LiGeSiN3 (Cc) / r2SCAN+rVV10 / density ρ 4.10 g/cm3 / crystal binding energy relative to isolated atoms 5.03 eV atom⁻¹
SrMnSiO5 (C2/c) / DFT-r2SCAN / density ρ 4.53 g/cm3 / energy above the lowest-energy combination of other phases 36 meV per atom / crystal binding energy relative to isolated atoms 5.75 eV atom⁻¹